rev-vdW-DF2//r2SCAN+rVV10 predicts that Mo(CO)6 adsorbed on a full inhibitor layer of pyridine (bound by pyridine → C5H4N* + ½ H2; 4.7 per nm²) on clean tungsten (110) surface (cell footprint 1.48 nm²) (remark: not checked against measurements) has an E_ads of the molecule (negative = bound) of -0.33 eV.

r2SCAN+rVV10 predicts that tricarbonyl(1,3-cyclohexadiene)ruthenium adsorbed on a full inhibitor layer of bis(dimethylamino)dimethylsilane (bound by SiMe2(NMe2)2 + H* → SiC4H12N* + C2H7N; 2.1 per nm²), less one molecule per cell, on amorphous SiO2 surface with an OH density of 4.1 nm⁻² (cell footprint 1.45 nm²) (remark: not checked against measurements; one patch of a glass that a learned potential made; the reference layer relaxed to a lower form; the slab has a lower form) has an E_ads of the molecule (negative = bound) of -0.71 eV.

rev-vdW-DF2//r2SCAN+rVV10 predicts that MoOCl4 adsorbed on amorphous Al2O3 surface with an OH density of 7.2 nm⁻² (cell footprint 1.11 nm²) (remark: not checked against measurements; includes a surface proton's move; one patch of a glass that a learned potential made; the slab has a lower form) has an E_ads of the molecule (negative = bound) of -1.32 eV.

ωB97M-V//r2SCAN+rVV10 gives tetrakis(dimethylamido)hafnium adsorbed on a full inhibitor layer of trichloro(propyl)silane (bound by Si(nPr)Cl3 + H* → SiC3H7Cl2* + HCl; 2.6 per nm²) on a-Si3N4 surface bearing 4.3 NH2 groups and 4.3 NH groups per nm² (cell footprint 1.16 nm²) (remark: not checked against measurements; one patch of a glass that a learned potential made; the slab has a lower form) an E_ads of the molecule (negative = bound) of -0.93 eV.